DFT results

When ZrTaIr2 (P4/mmm) is calculated with DFT-PBE, the enthalpy of formation is -0.7 eV/atom.

When B4 Nb5 U1 (#83) is calculated with DFT-PBE, the enthalpy of formation is -0.4 eV/atom.

We ran DFT-HSE06 on tetragonal perovskite CsAgF₃ and found that its enthalpy of formation is -1.9 eV/atom.

When Mg(OH)₂·H₂O (#5) is calculated with rev-vdW-DF2, the enthalpy of formation is -1.5 eV/atom.

We ran DFT-r2SCAN on Bi1 Cs1 Li2 (#59) and found that its enthalpy of formation is -0.6 eV/atom.

We ran DFT-HSE06 on PbHfWO6 (Pc) and found that its enthalpy of formation is -2.4 eV/atom.

When NaCaFe4P4 (P4/mmm) (no spin) is calculated with r²SCAN+rVV10, the enthalpy of formation is -0.6 eV/atom.

We ran r²SCAN+U on V2(PO4)3 (C2) and found that its enthalpy of formation is -2.4 eV/atom.

We ran DFT-PBE on Al2 Au2 Sr1 (#129) and found that its enthalpy of formation is -0.7 eV/atom.

When Cu1 F4 Fe1 (#12) is calculated with r²SCAN+U, the enthalpy of formation is -2.2 eV/atom.

We ran DFT-r2SCAN on Al5 Ni2 Y12 (#71) (without spin polarization) and found that its enthalpy of formation is -0.3 eV/atom.

We ran DFT-r2SCAN on ScRhBi (P-62c) and found that its enthalpy of formation is -0.7 eV/atom.

When Fe1 Li2 O4 Tl1 (#121) is calculated with DFT-r2SCAN, the enthalpy of formation is -1.6 eV/atom.

We ran DFT-r2SCAN on Co7 Mg1 (#225) and found that its enthalpy of formation is 0.1 eV/atom.

We ran DFT-r2SCAN on Cu1 Fe2 S3 (#44) and found that its enthalpy of formation is -0.5 eV/atom.

When pyrite-type MnTe₂ is calculated with r²SCAN+rVV10, the enthalpy of formation is -0.4 eV/atom. Experiment gives MnTe2 (Pa-3) a formation enthalpy of -125.6 kJ/mol.